DFT results

ZrMnO3 (R-3), neutral H interstitial, 40-atom cell
functional: DFT (LDA)
cell spin magnetic moment: 1 μ_B
largest local magnetic moment (spin contribution): 4.690 μ_B